DFT results

At the r²SCAN level, a N interstitial next to a N interstitial in wurtzite AlN (charge 0, C1 symmetry, local vibrational mode: the 2nd highest of 3, mainly a stretch of N-N) shows a harmonic vibrational wavenumber of 1197 cm-1, a harmonic LVM frequency (defect nitrogen pair as ¹⁵N¹⁵N instead of ¹⁴N¹⁴N) of 1173 cm-1 and a harmonic vibrational wavenumber after ¹⁴N → ¹⁵N isotopic substitution of one N atom 1.39 Å from the defect's N of 1184 cm-1.
According to PBEsol at r2SCAN's lattice, W on Hf's site next to interstitial H in HfZrO4 (space group Pc) (polar orthorhombic phase, Hf and Zr in alternate (001) planes, charge -1, C1 symmetry, local vibrational mode: the highest of 3, mainly a stretch of W-H) has a harmonic vibrational wavenumber of 1842 cm-1.
At the HSE06 at r2SCAN's lattice level, a C dopant on an O site next to a Sr dopant on a Hf site in ferroelectric orthorhombic HfO₂ (charge -1, at a 3-fold site of O, C1 symmetry, local vibrational mode: the 2nd highest of 2, an asymmetric Hf-C-Hf stretch) (remark: its lab check passed, but had no case like this; may lie within the host's longitudinal optical band) shows a harmonic vibrational wavenumber of 808 cm-1.
According to r²SCAN, a Si dopant on an Y site next to a Si dopant on an Y site in cubic Y₂O₃ (charge +2, C1 symmetry, local vibrational mode: the 3rd highest of 8) (remark: its lab check passed, but had no case like this) has a harmonic vibrational wavenumber of 792 cm-1 and an ω_harm (both defect Si atoms as ³⁰Si instead of ²⁸Si) of 784 cm-1.
According to r2SCAN+rVV10, the band of the rock of NH2 bonded to two Mo (mixed with the twist of NH2 bonded to two Mo; 2 modes per cell) at the reacting site after the step N2H4 → NH2* + NH2* (N2H4 dissociates at its N-N bond) on Mo(110) (clean) (computational cell 1.1 nm² in area) (remark: such values missed their lab check in r2SCAN+rVV10; the product may have lower forms) has a mean harmonic wavenumber weighted by IR intensity of 620 cm-1 and a harmonic band position after H → D exchange of 459 cm-1.
At the r2SCAN+rVV10 level, the band of the skeletal bend at C bonded to O and Ru (mixed with the symmetric Ru-C stretch of C bonded to O and Ru; skeletal bend at Ru bonded to six C and O; the 2nd highest in wavenumber of 3 such; one mode per cell) at the reacting site after the step Ru(chd)(CO)3 → Ru(chd)(CO)2* + CO (chd = 1,3-cyclohexadiene) on OH-terminated α-cristobalite SiO₂(101) with 4.9 single Si-OH groups per nm² (computational cell 1.6 nm² in area) (remark: such values missed their lab check in r2SCAN+rVV10; the product may have lower forms) shows an ω_harm of 491 cm-1 and a harmonic band position after H → D exchange of 482 cm-1.
At the GGA-PBEsol level, the band of the bend of OH bonded to two Zr (the highest in wavenumber of 3 such; 3 modes per cell) at the reacting site before the step O-H* + MoO2Cl2 → O-MoO2Cl* + HCl on (001) facet of monoclinic ZrO₂ hydroxylated to 7.5 bridging OH sites per nm² (computational cell 1.1 nm² in area) (remark: such values missed their lab check in r2SCAN+rVV10) shows a mean harmonic wavenumber weighted by IR intensity of 1042 cm-1.
According to rev-vdW-DF2, the band of the scissor of CH2 bonded to C and Si (one mode per cell) at the reacting site after the step O-H* + Si(nPr)Cl3 → O-Si(nPr)Cl2* + HCl on hydroxylated alpha-Al₂O₃ (0001) carrying 15.3 × 10¹⁴ bridging OH/cm² (computational cell 1.4 nm² in area) (remark: such values missed their lab check in r2SCAN+rVV10; the product may have lower forms) has an ω_harm of 1397 cm-1.
According to rev-vdW-DF2, the band of the bend of OH bonded to Ga and In (mixed with the bend of OH bonded to two Zn; the 3rd highest in wavenumber of 4 such; one mode per cell) at the reacting site after the step O-H* + WF6 → O-WF5* + HF on InGaZnO₄ (amorphous, surface OH: 6.9 nm⁻²) (computational cell 1.2 nm² in area) (remark: such values missed their lab check in r2SCAN+rVV10; one small patch, and a learned potential made the glass; the product may have lower forms) has an ω_harm of 856 cm-1.
According to r²SCAN, S on O's site next to a vacancy of Zn in wurtzite ZnO (space group P63mc) (charge -2, Cs symmetry, local vibrational mode: the 2nd highest of 4 found about its light atoms, in a phonon gap) (remark: its lab check passed, but had no case like this) has a harmonic vibrational wavenumber of 343 cm-1 and a harmonic frequency with ³⁴S substituted for the defect's ³²S of 337 cm-1.
At the r2SCAN+rVV10 level, the band of the bend of SiH bonded to three Si (the higher in wavenumber of 2 such; one mode per cell) at the reacting site after the step BH3(g) → BH2* + H* (at neighbouring atoms of two dimers in one row (bare Si and bare Si)) on Si(001)-(2×1) surface terminated with hydrogen except at the reaction site (computational cell 2.4 nm² in area) (remark: the product may have lower forms) shows an ω_harm of 676 cm-1 and a harmonic band position after H → D exchange of 497 cm-1.
At the GGA-PBEsol level, a C dopant on a S site next to a S monovacancy in 2H-MoS₂ (space group P6₃/mmc, No. 194) (2H polytype, at the measured lattice, charge -1, Cs but nearly C3v symmetry, local vibrational mode: the highest of 3) shows a harmonic vibrational wavenumber of 718 cm-1.
According to GGA-PBEsol, the band of the Ge-Cl stretch of Cl bonded to Ge (9 modes per cell) on Cl–Ge(111) (one Ge–Cl bond per surface Ge) (computational cell 1.2 nm² in area) has a mean harmonic wavenumber weighted by IR intensity of 425 cm-1.
According to r²SCAN, B on Ga's site next to a vacancy of Ga in wurtzite GaN (space group P63mc) (charge -1, C1 symmetry, local vibrational mode: the highest of 6 found about its light atoms) has a harmonic vibrational wavenumber of 805 cm-1, a harmonic vibrational frequency with the defect's ¹¹B replaced by ¹⁰B of 826 cm-1 and a harmonic vibrational frequency with one ¹⁴N atom 1.59 Å from the defect's B replaced by ¹⁵N of 801 cm-1.
At the r²SCAN level, a Si dopant on a Ga site next to a Zn dopant on a Ga site in monoclinic Ga₂O₃ (charge +1, at a 4-fold site of Ga, C1 symmetry, local vibrational mode: the highest of 4, mainly a stretch of O-Si) (remark: its lab check passed, but had no case like this) shows a harmonic vibrational wavenumber of 929 cm-1, an ω_harm (defect ²⁸Si → ³⁰Si) of 917 cm-1 and an ω_harm (¹⁶O→¹⁸O, one O at 1.62 Å from defect Si) of 902 cm-1.
At the r2SCAN+rVV10 level, the band of the rock of SH2 bonded to Zn (the lower in wavenumber of 2 such; 2 modes per cell) at the reacting site after the step S-H* + MoO2Cl2 → S-MoO2Cl* + HCl on ZB ZnS(110) at a coverage of 1 H₂S per top-layer Zn (2/3 as H₂S*, 1/3 as SH* + H*) (computational cell 1.2 nm² in area) (remark: the product may have lower forms) shows a mean harmonic wavenumber weighted by IR intensity of 589 cm-1 and a harmonic band position after H → D exchange of 419 cm-1.
According to RPBE at r2SCAN's lattice, Zn on Ga's site next to interstitial Li in zinc-blende GaAs (space group F-43m) (charge 0, C2v symmetry, local vibrational mode: the highest of 3) has a harmonic vibrational frequency (64-site supercell, single k-point) of 412 cm-1.
According to GGA-PBEsol, the band of the Ru-O stretch of O bonded to four Ru (one mode per cell) at the reacting site after the step RuCp2 → Ru(C5H5)* + C5H5* on Ru(0001), with a quarter layer of O in hcp hollows (2×2) (computational cell 1.0 nm² in area) (remark: such values missed their lab check in r2SCAN+rVV10; the product may have lower forms) has an ω_harm of 463 cm-1.
At the rev-vdW-DF2 level, the band of the C-H stretch of CH3 bonded to N (the 3rd highest in wavenumber of 3 such; one mode per cell) at the reacting site after the step N-H* + Hf(NMe2)4 → N-Hf(NMe2)3* + HNMe2 on amorphous Si3N4 with 4.3 NH2 and 4.3 NH per nm² (1.2 nm² cell) (remark: such values missed their lab check in r2SCAN+rVV10; one small patch, and a learned potential made the glass; the product may have lower forms) shows an ω_harm of 2875 cm-1.
At the PBEsol at r2SCAN's lattice level, a Ge monovacancy next to a H interstitial defect in α-quartz GeO₂ (charge -1, C1 symmetry, local vibrational mode: the 2nd highest of 5, a bend or wag of H across its bond to O) shows a harmonic vibrational frequency (72-site supercell, single k-point) of 1265 cm-1.
According to PBEsol at r2SCAN's lattice, Al on In's site next to W on In's site in bixbyite In2O3 (space group Ia-3) (charge +3, C1 symmetry, local vibrational mode: the only one found about its light atoms, mainly a stretch of O-Al) (remark: its lab check passed, but had no case like this) has a harmonic vibrational wavenumber of 644 cm-1.
According to rev-vdW-DF2, the band of the antisymmetric deformation of CH3 bonded to O (2 modes per cell) at the reacting site before the step OMe* → O* + CH3* (earlier: OMe is adsorbed alone) on Rh(111) (clean) (computational cell 1.0 nm² in area) (remark: such values missed their lab check in r2SCAN+rVV10) has a mean harmonic wavenumber weighted by IR intensity of 1419 cm-1.
At the RPBE at r2SCAN's lattice level, a N dopant on an O site next to a Sc dopant on a Mg site in periclase (MgO) (charge 0, C4v symmetry, local vibrational mode: the only one, mainly a stretch of Sc-N) (remark: its lab check passed, but had no case like this) shows a harmonic vibrational wavenumber of 743 cm-1.
At the GGA-PBEsol level, Nb on W's site next to interstitial H in 2H-WSe2 (space group P63/mmc) (2H polytype, at the measured lattice, charge 0, C2v symmetry, local vibrational mode: the 2nd highest of 4) shows a harmonic vibrational wavenumber of 1359 cm-1.
According to HSE06 at r2SCAN's lattice, a C dopant on a N site next to a H interstitial defect in zinc-blende BN (charge 0, Cs symmetry, local vibrational mode: the highest of 2, mainly a stretch of C-H) has a harmonic vibrational wavenumber of 3225 cm-1.
According to r2SCAN+rVV10, the band of the symmetric Mo-O stretch of O bonded to Mo (one mode per cell) at the reacting site after the step O-H* + MoO2Cl2 → O-MoO2Cl* + HCl on Si₀.₅Ge₀.₅(100) with OH on the Si atom and H on the Ge atom of every dimer, alternating sides along the row (computational cell 1.2 nm² in area) (remark: one random arrangement of the alloy; the product may have lower forms) has an ω_harm of 992 cm-1 and a harmonic band position after H → D exchange of 992 cm-1.
According to rev-vdW-DF2, the band of the Si-O stretch of O bonded to three La and Si (mixed with the symmetric N-C stretch of CH3 bonded to N; the higher in wavenumber of 2 such; one mode per cell) at the reacting site after the step SiMe3(NMe2) → SiMe3* + NMe2* on bare La₂O₃(0001) in its hexagonal phase (computational cell 1.2 nm² in area) (remark: such values missed their lab check in r2SCAN+rVV10; the product may have lower forms) has an ω_harm of 865 cm-1.
At the GGA-PBEsol level, the band of the symmetric C-H stretch of CH3 bonded to N (2 modes per cell) at the reacting site after the step SiMe3(NMe2) → SiMe3* + NMe2* on bare Cu(110) (1.1 nm² cell) (remark: such values missed their lab check in r2SCAN+rVV10; the product may have lower forms) shows a mean harmonic wavenumber weighted by IR intensity of 2847 cm-1.